Computed values

Within DFT (PBE), Ba2SrNb3O9 in P4/mmm is found to have a density of states N(E) averaged over approximately E$_F$ ± 0.4 eV of 0.249 states/eV per atom.
Within DFT (PBEsol), rhombohedral CaCo$_4$O$_8$ in R$\bar{3}$m (+1% uniaxial strain along [0001]) (remark: doubtful) is found to have a density of states N(E) averaged over approximately E$_F$ ± 0.4 eV of 0.566 states/eV per atom.
FeCoPtNi in Pm (-2.25% uniaxial strain along [100]) was studied in r2SCAN meta-GGA, where its density of states N(E) averaged over approximately E$_F$ ± 0.4 eV equals 0.768 states/eV per atom, its spin polarisation in the vicinity of the Fermi level equals -60.03 % and its maximum local spin moment equals 3.055 Bohr magnetons.
rhombohedral TaMo in R$\bar{3}$m was studied in r2SCAN meta-GGA, where its density of states N(E) averaged over approximately E$_F$ ± 0.4 eV equals 0.776 states/eV per atom and its energy difference ΔE with respect to the Cmmm ordered configuration equals -17.14 meV/atom.